With r²SCAN+rVV10, we obtain for a surface Si atom (bonded to 4 Si; 0.1 Å above the adsorbate-free surface's top heavy atom) beside reacted AlMe3 (split into C2H6Al (on Si) and CH3 (on Si)) on bare 2×2 adatom–rest-atom reconstructed (111) face of Si (coverage 0.65 per nm²) (remark: the real surface's full reconstruction is left out; other products may be lower) a smallest bond length d(Si–Si) of 2.44 Å and a Si-Si bond length (max) of 2.57 Å.